Q: What does r²SCAN give for lanthanum indium germanide (La<sub>4</sub>InGe<sub>3</sub>) in Pmm2?
A: The (ρλ)_max (worst transport axis) is 68.7 ×10⁻¹⁶ Ω m² and the spin polarization P of the electric current is 1 %.

Task: estimate the r2SCAN+U shifted to the HSE06 gap result for La<sub>3</sub>Mn<sub>2</sub>Sb<sub>3</sub>O<sub>14</sub> in R-3m.
Answer: refractive index extrapolated to infinite wavelength 1.98, electronic contribution to the dielectric constant 3.92, refractive index at 589 nm 2.02, Δn(λ → ∞) 0.012, Δn at 589 nm 0.015 and direct absorption onset at α = 1 μm⁻¹ 3.35 eV

Q: What does r²SCAN give for Ca<sub>5</sub>Ag<sub>4</sub>Zn intermetallic in P4/mmm?
A: The (ρλ)_max (worst transport axis) is 11.7 ×10⁻¹⁶ Ω m².

Task: estimate the r2SCAN+rVV10 result for Cs3NaSe2 in Ibam.
Answer: energy above the hull (EAH) 50 meV atom⁻¹, E<sub>coh</sub> 2.76 eV/atom and ρ<sub>calc</sub> 4.04 g/cm3

Task: estimate the r²SCAN result for SrIrO3 in C2/c.
Answer: C<sub>abs</sub>/V of a small sphere in water (400–700 nm) 1.9 μm²/μm³ and C<sub>abs</sub>/V of a small sphere in water (700–1350 nm) 14 μm²/μm³

Q: What does r²SCAN give for hafnium tantalum carbide (Hf<sub>3</sub>TaC<sub>4</sub>) in Cmmm?
A: The K<sub>0</sub> is 270 GPa.

Task: estimate the r²SCAN result for Ti<sub>4</sub>AuSiN<sub>2</sub> in P-6m2.
Answer: C<sub>abs</sub>/V of a small sphere in water (400–700 nm) 16 μm²/μm³ and C<sub>abs</sub>/V of a small sphere in water (700–1350 nm) 4.3 μm²/μm³

Q: What does r²SCAN give for ZrIrGa intermetallic in P-62m?
A: The Zr 4d PDOS at E<sub>F</sub> (states/eV/Zr atom) is 0.52, the Ir 5d PDOS at E<sub>F</sub> (states/eV/Ir atom) is 0.43, the Ga 4s PDOS at E<sub>F</sub> (states/eV/Ga atom) is 0.019 and the Ga 4p PDOS at E<sub>F</sub> (states/eV/Ga atom) is 0.36.

Q: What does r²SCAN give for Mg<sub>3</sub>PdSn intermetallic in Pmma?
A: The V<sub>zz</sub>(Pd) is -7.64 ×10²¹ V/m², the (V<sub>xx</sub> − V<sub>yy</sub>)/V<sub>zz</sub> at the Pd site is 0.44, the Pd quadrupolar coupling magnitude is 122 MHz, the highest-frequency Pd NQR line is 35.3 MHz, the V<sub>zz</sub>(Sn) is 9.57 ×10²¹ V/m² and the (V<sub>xx</sub> − V<sub>yy</sub>)/V<sub>zz</sub> at the Sn site is 0.15.

Q: What does r2SCAN+U give for VSi<sub>2</sub>O<sub>6</sub> in Pbca?
A: The ∂E<sub>g</sub>/∂p is 6.0 meV/GPa, the calculated ∂E<sub>g</sub>/∂(ln V) is -0.78 eV, the calculated dE_g^dir/d ln V is -0.82 eV, the volume dependence of the magnetic moment, ∂ln m/∂ln V is -0.15 and the hydrostatic bulk modulus is 130 GPa.

Q: What does r2SCAN+rVV10 give for C5H10Cl3MoO2 in P-1?
A: The stiffness coefficient c<sub>44</sub> is 10.4 GPa, the stiffness coefficient c<sub>55</sub> is 5.3 GPa, the stiffness coefficient c<sub>66</sub> is 5.7 GPa, the stiffness coefficient c<sub>14</sub> is -0.2 GPa, the stiffness coefficient c<sub>15</sub> is 2.4 GPa and the stiffness coefficient c<sub>16</sub> is -0.6 GPa.

Task: estimate the r²SCAN result for hafnium copper germanide (Hf<sub>2</sub>CuGe<sub>2</sub>) in C2/m.
Answer: unscreened Drude plasma energy 3.50 eV, smallest eigenvalue of the unscreened plasma frequency tensor 3.14 eV, lowest bulk plasmon energy 17.68 eV, solar absorptance of an opaque sample 48 %, visible transmittance T<sub>vis</sub> at a film thickness of 10 nm 24 % and spectral width of the indefinite-permittivity range 0.00 eV

Task: estimate the HSE result for thallium technetium bromide (Tl<sub>2</sub>TcBr<sub>6</sub>) in Fm-3m.
Answer: calculated E<sub>gap</sub> 2.44 eV

Q: What does r²SCAN give for Ti<sub>2</sub>Nb<sub>5</sub>Rh intermetallic in Pbam?
A: The C<sub>abs</sub>/V of a small sphere in water (400–700 nm) is 13 μm²/μm³ and the C<sub>abs</sub>/V of a small sphere in water (700–1350 nm) is 3.4 μm²/μm³.

Q: What does r2SCAN+rVV10 give for Mg<sub>3</sub>Si<sub>2</sub>O<sub>5</sub>(OH)<sub>4</sub> in P6<sub>3</sub>cm?
A: The K/μ is 2.22, the longitudinal wave speed c<sub>L</sub> is 6.93 km/s, the transverse wave speed c<sub>T</sub> is 3.68 km/s, the average sound speed v<sub>avg</sub> is 4.11 km/s, the Debye temperature is 573 K and the κ<sub>L</sub>,min is 1.7 W/m·K.
As measured, Mg3Si2O5(OH)4 (serpentine) has a longitudinal speed of sound of 6.63 km/s, a transverse speed of sound of 3.74 km/s and a Debye temperature of 540 K (from elastic constants).

Task: estimate the r2SCAN+rVV10 shifted to the HSE06 gap result for C12H7LaN2O7 in Cc.
Answer: refractive index extrapolated to infinite wavelength 1.92, electronic contribution to the dielectric constant 3.70, refractive index at 589 nm 2.04, Δn(λ → ∞) 0.498, Δn at 589 nm 0.644 and reciprocal dispersive power 8.4

Q: What does r2SCAN+rVV10 give for CsHg2InBr8 in P-1?
A: The Cs 5p orbital occupancy per atom is 6.0, the normalized first moment of the occupied Cs 5p projected density of states about the VBM is -6.79 eV, the Hg 5d orbital occupancy per atom is 10, the normalized first moment of the occupied Hg 5d projected density of states about the VBM is -5.83 eV, the In 5s orbital occupancy per atom is 0.9 and the normalized first moment of the occupied In 5s projected density of states about the VBM is -5.78 eV.

Q: What does HSE give for cesium silver palladium chloride (CsAgPdCl<sub>6</sub>) in P312?
A: The calculated E<sub>gap</sub> is 1.73 eV.

Q: What does HSE give for Bi3Zn2Ta3O14 in R-3m?
A: The calculated E<sub>g</sub> (direct) is 3.65 eV, the calculated band gap including spin-orbit coupling is 3.00 eV and the calculated lowest direct bandgap including spin-orbit interaction is 3.00 eV.

Task: estimate the r2SCAN+rVV10 result for W3MoTe4Se4 in P3m1.
Answer: m<sub>e</sub>* in the ab plane 0.47 m0

Task: estimate the r²SCAN result for Zr5Ni2Ir in I4/mcm.
Answer: absorptive part of the interband relative permittivity at 3 eV 17 and absorptive part of the interband relative permittivity at 5 eV 10

Task: estimate the r²SCAN result for cesium actinium niobium oxide (CsAcNb<sub>2</sub>O<sub>7</sub>) in P4/mmm.
Answer: m<sub>e</sub>* in the ab plane 0.38 m0

Q: What does r2SCAN+rVV10 give for LiClO<sub>2</sub> in P4<sub>2</sub>/ncm?
A: The ΔH<sub>f</sub> is -0.85 eV/atom.

Task: estimate the r²SCAN result for YMgPd4Zn2 in R-3m.
Answer: unscreened Drude plasma energy 5.91 eV, smallest eigenvalue of the unscreened plasma frequency tensor 4.52 eV, lowest bulk plasmon energy 10.81 eV, −ε<sub>1</sub>/ε<sub>2</sub> at 633 nm 0.93, solar absorptance of an opaque sample 31 % and visible transmittance T<sub>vis</sub> at a film thickness of 10 nm 41 %